DFT results

When a neutral Si-site vacancy (next to 2 C) in CSi$_3$ (P$\bar{4}$m2) (simulation box of 32 atoms) is calculated with GFN1-xTB (tight binding), the electronic DOS in a window of about ±0.4 eV centered on the Fermi energy is 0.252 states/eV per atom.
When Nb$_2$CN (R$\bar{3}$m) is calculated with WC, the electronic DOS in a window of about ±0.4 eV centered on the Fermi energy is 0.325 states/eV per atom.
When As substituting for Si in SiGe (Iba2) (12.5% As) is calculated with GFN1-xTB (tight binding), the electronic DOS in a window of about ±0.4 eV centered on the Fermi energy is 0.268 states/eV per atom.
When ZrTi$_4$N$_5$ (C2/m) is calculated with PBEsol, the electronic DOS in a window of about ±0.4 eV centered on the Fermi energy is 0.403 states/eV per atom.
When a neutral C-site vacancy (site 1 of 4) in GeSi$_4$C$_4$Sn (Cm) (simulation box of 30 atoms) is calculated with BLYP, the electronic DOS in a window of about ±0.4 eV centered on the Fermi energy is 0.189 states/eV per atom.
When an atomically thin sheet of Sn$_4$SeS$_3$Te$_4$ is calculated with PBE+D3(BJ), the electronic DOS in a window of about ±0.4 eV centered on the Fermi energy is 0.276 states/eV per atom and the alloy formation energy referenced to the corresponding SnSeTe and SnSTe sheets is 1.423 meV/atom.
When a substitutional Ga impurity at the Si site in Mo$_5$B$_2$Si (Fmmm) (1 in every 4 substituted) is calculated with PBEsol, the electronic DOS in a window of about ±0.4 eV centered on the Fermi energy is 0.606 states/eV per atom.
When Fe$_2$GeSi (P$\bar{6}$m2) is calculated with PBEsol, the electronic DOS in a window of about ±0.4 eV centered on the Fermi energy is 0.805 states/eV per atom, the electron spin polarization in an energy window around E$_F$ is -58.00 % and the maximum site-projected spin moment is 1.212 Bohr magnetons.
We ran LDA on ZrGa$_3$ (C2/m) and found that its electronic DOS in a window of about ±0.4 eV centered on the Fermi energy is 0.249 states/eV per atom.
We ran PBEsol on a neutral N vacancy (site 2 of 2) in Ti2CN (P-3m1) (48-atom cell) and found that its electronic DOS in a window of about ±0.4 eV centered on the Fermi energy is 0.296 states/eV per atom.
When a neutral Al-site vacancy (site 2 of 7) in Al$_{13}$Os$_4$ (P$\bar{1}$) (simulation box of 34 atoms) is calculated with r2SCAN, the electronic DOS in a window of about ±0.4 eV centered on the Fermi energy is 0.259 states/eV per atom.
When PtCuAl$_3$ (P3m1) is calculated with PBEsol, the electronic DOS in a window of about ±0.4 eV centered on the Fermi energy is 0.210 states/eV per atom.
We ran PBE+D4 on a substitutional Al impurity at the Si site in FeB-type lanthanum monosilicide (1 in every 16 substituted) and found that its electronic DOS in a window of about ±0.4 eV centered on the Fermi energy is 0.773 states/eV per atom.
When TaWMoS$_6$ (Cm) is calculated with rev-vdW-DF2, the electronic DOS in a window of about ±0.4 eV centered on the Fermi energy is 0.283 states/eV per atom.
We ran PBE+D3(BJ) on a substitutional O impurity at the P site in Ca$_2$P (R$\bar{3}$m) (-1% equibiaxial strain parallel to (0001), O doping level 25%) and found that its electronic DOS in a window of about ±0.4 eV centered on the Fermi energy is 0.476 states/eV per atom.
We ran PBEsol on a substitutional Ta impurity at the Zr site in cubic cobalt zirconium hexafluoride (1 in every 4 substituted) and found that its electronic DOS in a window of about ±0.4 eV centered on the Fermi energy is 0.455 states/eV per atom, its electron spin polarization in an energy window around E$_F$ is -99.99 %, its total spin moment m$_s$ of the cell is 11 Bohr magnetons and its maximum site-projected spin moment is 2.475 Bohr magnetons.
When TaMo$_2$C$_3$ (P$\bar{6}$m2) is calculated with r2SCAN, the electronic DOS in a window of about ±0.4 eV centered on the Fermi energy is 0.381 states/eV per atom.
We ran PBE on Br substituting for Te (next to 3 Pt) in PtPdTe4 (P-3m1) (1 in 16) and found that its electronic DOS in a window of about ±0.4 eV centered on the Fermi energy is 0.451 states/eV per atom.
When the neutral Zr self-interstitial in ZrSSe (P6$_3$mc) (simulation box of 24 atoms) is calculated with GFN1-xTB (tight binding) (remark: doubtful: it relaxed to a cell whose proportions differ from the given one's by over 8%), the electronic DOS in a window of about ±0.4 eV centered on the Fermi energy is 0.824 states/eV per atom.
We ran RPBE+D3 on Au$_9$HgSn$_2$ (C2) and found that its electronic DOS in a window of about ±0.4 eV centered on the Fermi energy is 0.298 states/eV per atom.
When a substitutional P impurity at the S site (5-fold site) in copper(II) sulphide (Cmcm) (16.7% P substitution) is calculated with MS2, the electronic DOS in a window of about ±0.4 eV centered on the Fermi energy is 0.411 states/eV per atom.
When MnFePt$_6$ (Fm$\bar{3}$m) is calculated with PBEsol (remark: not the ground state), the electronic DOS in a window of about ±0.4 eV centered on the Fermi energy is 0.879 states/eV per atom, the electron spin polarization in an energy window around E$_F$ is -4.35 % and the maximum site-projected spin moment is 3.690 Bohr magnetons.
We ran SCAN on Sn substituting for P in InAlPSb (R3m) (1 in 7) and found that its electronic DOS in a window of about ±0.4 eV centered on the Fermi energy is 0.118 states/eV per atom.
We ran PBE on a substitutional Hf impurity at the Ta site (site 2 of 3) in Ta$_3$Nb$_3$As$_2$P$_4$ (Cm) (11.1% Hf substitution) and found that its electronic DOS in a window of about ±0.4 eV centered on the Fermi energy is 0.274 states/eV per atom.